First-principles data

At the vdW-DF2 level, Nb1 O4 Tl1 in #13 shows a volume per atom of 14.0 A^3/atom.
According to PET-MAD-S 1.6+D3(BJ) (machine-learned potential), Po1 Se4 Te1 in #10 has a lowest optical phonon frequency at Γ (imaginary shown as negative) of 19.75 cm⁻¹.
According to rVV10, Al4Se4BrClI2 in P1 has a lowest optical phonon frequency at Γ (imaginary shown as negative) of 37.68 cm⁻¹.
At the DFT-HSE06 level, Ag1 Mo3 in #223 shows a volume per atom of 15.6 A^3/atom.
According to WC+SOC, Hf1 In4 Ta1 in #123 (-2% biaxial strain in the (001) plane) has an electronic DOS in a window of about ±0.2 eV centered on the Fermi energy of 0.416 states/eV per atom.
According to HISS, Al2 B1 Ga3 N6 in #156 has a volume per atom of 10.0 A^3/atom.
At the SCAN level, Ni2STe in P-4m2 (on the lattice of Cu2STe) shows an electronic DOS in a window of about ±0.2 eV centered on the Fermi energy of 1.127 states/eV per atom and a mean magnitude of the group velocity on the Fermi surface of 3.626 10⁵ m/s.
At the DFT-HSE06 level, ordered Sr₀.₅Ca₀.₅Hg₂ in #8 shows a calculated band-gap energy of 0.00 eV.
At the DFT-r2SCAN level, Cu1 Rh1 Sc1 Zr1 in #216 (at 3 GPa) shows a lowest optical phonon frequency at Γ (imaginary shown as negative) of 89.18 cm⁻¹.
At the mBJ level, Al1 La2 O6 Y1 in #148 shows a calculated band-gap energy of 4.26 eV.
At the r2SCAN+D3(BJ)-ATM level, O6 Pt1 Se1 Sr1 in #149 shows a calculated band-gap energy of 2.70 eV.
According to DFT-PBEsol, zinc hexafluorozirconate (ZnZrF₆) in #148 (+1.6% uniaxial strain along [0001]) has a strain energy per atom of 0.620 meV atom⁻¹ and a longitudinal stress in uniaxial tension (+) or compression (−) of 0.777 GPa.